Within HSE06, Ta on Pb's site in galena (PbS) (space group Fm-3m) is found to have a distance from the Ta atom to its nearest neighbour, S (charge +3) of 2.45 Å and a displacement of the Ta atom from the lattice site (charge +3) of 0.00 Å.